Task: estimate the MACE-MPA-0 (machine-learned potential) result for TiTaPtAl3 (space group Amm2).
Answer: mean atomic volume 15.7 A^3/atom

Q: What does DFT-PBEsol give for HfO2 (space group P42/nmc) (+1.5% uniaxial strain along [001])?
A: The strain energy is 2.128 meV atom⁻¹ and the axial stress under uniaxial loading (tensile positive) is 4.514 GPa.